MnSnSb (#69) by r2SCAN -> occupation n_5s per Sb atom 1.8, occupied Sb 5s band center relative to the Fermi level -9.32 eV, occupation n_5p per Sb atom 3.4, occupied Sb 5p band center relative to the Fermi level -3.40 eV
CaLaMgAg (#99) by r2SCAN -> occupation n_5d per La atom 2.7, occupied La 5d band center relative to the Fermi level -1.22 eV, occupation n_4f per La atom 0.1, occupied La 4f band center relative to the Fermi level -0.97 eV, occupation n_4d per Ag atom 9.8, occupied Ag 4d band center relative to the Fermi level -4.95 eV
TlWF6 (#2) by r2SCAN+U -> occupation n_6s per Tl atom 2.0, occupied Tl 6s band centre relative to the VBM -3.11 eV, occupation n_6p per Tl atom 0.3, occupied Tl 6p band centre relative to the VBM -5.53 eV, occupation n_5d per W atom 2.9, occupied W 5d band centre relative to the VBM -5.83 eV
LaAuSn2 (#71) by r2SCAN -> occupation n_5d per La atom 2.2, occupied La 5d band center relative to the Fermi level -2.58 eV, occupation n_4f per La atom 0.2, occupied La 4f band center relative to the Fermi level -1.66 eV, occupation n_5d per Au atom 9.6, occupied Au 5d band center relative to the Fermi level -5.55 eV
SrCuP2O7 (#14) by r2SCAN -> occupation n_3d per Cu atom 9.2, occupied Cu 3d band centre relative to the VBM -1.82 eV, occupation n_3p per P atom 1.1, occupied P 3p band centre relative to the VBM -5.87 eV, occupation n_2p per O atom 5.1, occupied O 2p band centre relative to the VBM -3.50 eV
Nd2PdGa12 (#125) by r2SCAN -> occupation n_5d per Nd atom 2.2, occupied Nd 5d band center relative to the Fermi level -2.69 eV, occupation n_4d per Pd atom 9.2, occupied Pd 4d band center relative to the Fermi level -4.33 eV, occupation n_4s per Ga atom 1.0, occupied Ga 4s band center relative to the Fermi level -6.67 eV
Sb(SeO3)F (#11) by r2SCAN+rVV10 -> occupation n_5s per Sb atom 1.6, occupied Sb 5s band centre relative to the VBM -5.62 eV, occupation n_5p per Sb atom 1.3, occupied Sb 5p band centre relative to the VBM -4.12 eV, occupation n_4p per Se atom 2.1, occupied Se 4p band centre relative to the VBM -5.16 eV
La12Co5Pt (C2/m) by r2SCAN+rVV10 -> occupation n_5d per La atom 2.2, occupied La 5d band center relative to the Fermi level -1.63 eV, occupation n_4f per La atom 0.2, occupied La 4f band center relative to the Fermi level -1.48 eV, occupation n_3d per Co atom 8.0, occupied Co 3d band center relative to the Fermi level -1.68 eV